DFT results

crystal, symmetry, method, result
Y₈CP₃Se₃, No. 166, r2SCAN, imaginary part of the interband dielectric function at 3 eV 6.4; imaginary part of the interband dielectric function at 5 eV 6.6
ScCuSn, No. 186, r2SCAN, imaginary part of the interband dielectric function at 0.5 eV 1.9; imaginary part of the interband dielectric function at 0.75 eV 10; imaginary part of the interband dielectric function at 1 eV 21; imaginary part of the interband dielectric function at 1.25 eV 16; imaginary part of the interband dielectric function at 1.5 eV 15; imaginary part of the interband dielectric function at 2 eV 31
Ca4IrAg, C2/c, r2SCAN, imaginary part of the interband dielectric function at 0.5 eV 60; imaginary part of the interband dielectric function at 0.75 eV 45; imaginary part of the interband dielectric function at 1 eV 31; imaginary part of the interband dielectric function at 1.25 eV 23; imaginary part of the interband dielectric function at 1.5 eV 17; imaginary part of the interband dielectric function at 2 eV 9.8
Ba3In8Al3, C2/m, r2SCAN, imaginary part of the interband dielectric function at 3 eV 13; imaginary part of the interband dielectric function at 5 eV 3.8
Ta₅W₃, No. 123, r2SCAN, imaginary part of the interband dielectric function at 0.5 eV 47; imaginary part of the interband dielectric function at 0.75 eV 43; imaginary part of the interband dielectric function at 1 eV 29; imaginary part of the interband dielectric function at 1.25 eV 15; imaginary part of the interband dielectric function at 1.5 eV 15; imaginary part of the interband dielectric function at 2 eV 19
Pd₆PtGa₂, No. 69, r2SCAN, imaginary part of the interband dielectric function at 0.5 eV 53; imaginary part of the interband dielectric function at 0.75 eV 44; imaginary part of the interband dielectric function at 1 eV 38; imaginary part of the interband dielectric function at 1.25 eV 30; imaginary part of the interband dielectric function at 1.5 eV 24; imaginary part of the interband dielectric function at 2 eV 16
NiPd₄AlP, No. 123, r2SCAN, imaginary part of the interband dielectric function at 0.5 eV 18; imaginary part of the interband dielectric function at 0.75 eV 28; imaginary part of the interband dielectric function at 1 eV 50; imaginary part of the interband dielectric function at 1.25 eV 86; imaginary part of the interband dielectric function at 1.5 eV 48; imaginary part of the interband dielectric function at 2 eV 23
copper disulphide, No. 166, r2SCAN, imaginary part of the interband dielectric function at 0.5 eV 11; imaginary part of the interband dielectric function at 0.75 eV 9.2; imaginary part of the interband dielectric function at 1 eV 7.7; imaginary part of the interband dielectric function at 1.25 eV 11; imaginary part of the interband dielectric function at 1.5 eV 6.9; imaginary part of the interband dielectric function at 2 eV 2.3
Sr₂Pd₄Zn₃Al, No. 115, r2SCAN, imaginary part of the interband dielectric function at 3 eV 6.2; imaginary part of the interband dielectric function at 5 eV 3.8
HfPd2Al5, I4/mmm, r2SCAN, imaginary part of the interband dielectric function at 0.5 eV 23; imaginary part of the interband dielectric function at 0.75 eV 20; imaginary part of the interband dielectric function at 1 eV 29; imaginary part of the interband dielectric function at 1.25 eV 31; imaginary part of the interband dielectric function at 1.5 eV 32; imaginary part of the interband dielectric function at 2 eV 27
YNiGe₂, No. 63, r2SCAN, imaginary part of the interband dielectric function at 0.5 eV 50; imaginary part of the interband dielectric function at 0.75 eV 33; imaginary part of the interband dielectric function at 1 eV 22; imaginary part of the interband dielectric function at 1.25 eV 21; imaginary part of the interband dielectric function at 1.5 eV 17; imaginary part of the interband dielectric function at 2 eV 16
MgTa₃S₆, No. 182, r2SCAN, imaginary part of the interband dielectric function at 0.5 eV 0.54; imaginary part of the interband dielectric function at 0.75 eV 0.05; imaginary part of the interband dielectric function at 1 eV 0.00; imaginary part of the interband dielectric function at 1.25 eV 0.00; imaginary part of the interband dielectric function at 1.5 eV 0.03; imaginary part of the interband dielectric function at 2 eV 1.5